Calculated properties

1. bare Cu(100) surface, ordered monolayer of the thiol C11H24S (R-SH → RS* + ½ H2, R = undecyl), 3.94 molecules per nm², 1 per cell: r²SCAN+rVV10 on rev-vdW-DF2 geometries (remark: not checked against measurements) work function of the surface without the monolayer 4.66 eV